wurtzite AlN co-doped with Be (4.17% of cation sites) and Ti (4.17% of cation sites) (stress-free, one quasi-random Al44Be2Ti2N48 cell, single domain) was studied in r2SCAN+rVV10 (remark: this method missed its lab check), where its piezoelectric constant d33 equals 5.7 pm/V, its piezoelectric constant d31 equals -2.2 pm/V, its piezoelectric constant d15 equals -2.2 pm/V and its piezoelectric constant d33,f of a clamped film (along c) equals 4.30 pm/V.
Sc-doped wurtzite Zn0.67Mg0.33O with Sc on 8.33% of cation sites and charge-compensating vacancies on 4.17% of cation sites (stress-free, one quasi-random Zn26Mg16Sc4O48 cell, single domain) was studied in DFT-LDA (remark: the same calculation in r2SCAN+rVV10 missed its lab check; uncertain, as one strain is very soft; functionals disagree widely), where its piezoelectric constant d33 equals 78.7 pm/V.
Within r2SCAN+rVV10, polar orthorhombic (Pca21) Hf0.5Zr0.5O2 with Tm on 12.5% of the cation sites and compensating vacancies on 3.12% of the O sites (stress-free, one quasi-random Hf14Zr14Tm4O62 cell, single domain, axis 1 the long one and 3 along the polarization as counted from fluorite) (remark: not checked against measurements; functionals disagree widely) is found to have a piezoelectric constant d33 of -1.2 pm/V and a piezoelectric constant d33,f of a clamped film (along c) of -1.63 pm/V.
Within DFT (r2SCAN), B4 GaN with 4.17% As occupancy of the anion site (stress-free, Ga48N46As2 cell, single domain) (remark: the same calculation in r2SCAN+rVV10 missed its lab check) is found to have a piezoelectric constant d33 of 2.5 pm/V, a piezoelectric constant d31 of -1.2 pm/V, a piezoelectric constant d15 of -2.7 pm/V and a piezoelectric constant d33,f of a clamped film (along c) of 1.92 pm/V.